compound	space group	method	work function φ [eV]
GaITb (0001)	P-3m1, trigonal	r2SCAN+rVV10	4.23